Calculated properties

| Formula | Symmetry | Case | Functional | Remark | Electron effective mass [m_e] | experimental value |
|---|---|---|---|---|---|---|
| SrMoS₄ | I4₁/amd, #141 | (001) plane strained biaxially by +3% | r2SCAN | - | 0.64 | - |
| PbZrO₃ (lead zirconate) | P2₁/m, #11 | ε_[010] = +2.4%, uniaxial | PBEsol | - | 0.61 | - |
| BScN₂ | P3̄m1, #164 | - | r²SCAN+rVV10 | - | 0.84 | - |
| Sn5SiN8 | R-3m | on the lattice of Sn5GeN8 | AK13 | - | 0.13 | - |
| K₂SrCd₂Te₄ | C2/m, #12 | (010) plane strained biaxially by -2.4% | r2SCAN | doubtful | 0.26 | - |
| Bi₂Te₃O₁₀ | C2/c, #15 | (001) biaxial strain, ε_∥ = -2.25%, ε_⊥ = 0 | PBEsol | - | 2.45 | - |
| CdClI | P21/m | +2.4% uniaxial strain along [001] | r²SCAN+D3(BJ) | - | 0.32 | - |
| Ga₃Al₂N₄P | Cm, #8 | - | r2SCAN | - | 0.22 | - |
| CO₂ (carbon dioxide) | Pnma, #62 | under 1 GPa | HSE06+D3 | - | 0.74 | - |
| Mg₂CdZnS₄ | Cm, #8 | - | PBEsol | - | 0.19 | - |
| Ca₂ScNbO₆ | P4/mmm, #123 | - | r2SCAN | doubtful | 0.45 | - |
| coesite (silica) | - | (010) plane strained biaxially by -0.8% | PBEsol | - | 0.47 | SiO2 (amorphous): electron mass 0.5 m_e (film, tunnelling effective mass, thermally grown thin oxide, Fowler-Nordheim tunnelling) |